First-principles data

Formula  Space group  System  Functional  Result
Fe₃Mn  P4/mmm, tetragonal  -  PBEsol  a 2.766 Å; lattice constant c 5.622 Å; ρ 8.586 g/cm3; mean NN distance 2.406 Å; shortest bond length from Mn to its first coordination sphere 2.403 Å; maximum first-shell bond length around manganese 2.403 Å
GeN₂OSi  P2₁, monoclinic  (100) biaxial strain, ε = +0.75%  PBE  a 5.396 Å; cell length b 5.063 Å; lattice constant c 5.467 Å; ρ 3.606 g/cm3; mean NN distance 1.709 Å; shortest bond length from Ge to its first coordination sphere 1.779 Å